First-principles data

MACE-MPA-0 (machine-learned potential) gives Co3NiRu in Imm2, no. 44 an elastic Debye temperature of 507.3 K.